AlHf7N8 (P3m1)
functional: r2SCAN
reflectivity difference ΔR between polarisations at λ = 800 nm: 2 points